DFT results

| Compound | Case | Theory | Remark | Result |
|---|---|---|---|---|
| cuprite (cuprous oxide) | complex formed by magnesium substituting for copper and sodium substituting for copper (MgCu–NaCu), charge +1, atom: Na with 4 O at 2.23 to 2.32 Å and 5 Cu at 2.57 to 2.85 Å, part of the defect | r2SCAN ΔSCF | such values missed their lab check, which had only other elements | Na 1s core-level shift with respect to Na_Cu in the 0 charge state 0.61 eV; Na 1s BE shift due to initial-state effects, relative to the Na-on-Cu defect at q = 0 0.64 eV; final-state contribution to the Na 1s core-level shift relative to Na on the Cu site in charge state 0 -0.03 eV |
| periclase (magnesium oxide) | complex formed by sodium substituting for magnesium and the oxygen vacancy (NaMg–VO), charge -1, atom: Na with 5 O at 2.22 to 2.24 Å, part of the defect | r2SCAN ΔSCF | such values missed their lab check, which had only other elements | Na 1s core-level shift with respect to Na_Mg in the -1 charge state -0.18 eV; Na 1s BE shift due to initial-state effects, relative to the Na-on-Mg defect at q = -1 0.14 eV; final-state contribution to the Na 1s core-level shift relative to Na on the Mg site in charge state -1 -0.32 eV |